Simulation summary

[HSE06 hybrid DFT] α-Al2O3 (space group R-3c), magnesium–copper complex (Mg_Al–Cu_i), charge -1, spin 1/2, about C3 symmetry, nucleus: O with 3 Al at 1.79 to 1.88 Å and 1 Cu at 2.14 Å, 2.38 Å from the atom with the most spin, mean of 3 alike (remark: this charge is never the stable one): principal ¹⁷O hyperfine value (smallest in size) = -158 MHz, principal ¹⁷O hyperfine value (middle in size) = -158 MHz, principal ¹⁷O hyperfine value (largest in size) = -204 MHz, core-polarization part of the isotropic ¹⁷O hyperfine coupling = 9.86 MHz
[HSE06 hybrid DFT] HfO2 (space group Pca2_1), aluminum–silicon complex (AlHf–SiHf), charge 0, spin 1/2, about C1 symmetry, nucleus: O with 1 Al at 1.95 Å and 2 Hf at 2.25 to 2.41 Å, with the most spin (remark: a lower, rearranged state exists; the electron may be partly the host's own): principal ¹⁷O hyperfine value (smallest in size) = 67.3 MHz, principal ¹⁷O hyperfine value (middle in size) = 67.6 MHz, principal ¹⁷O hyperfine value (largest in size) = -288 MHz, core-polarization part of the isotropic ¹⁷O hyperfine coupling = 102 MHz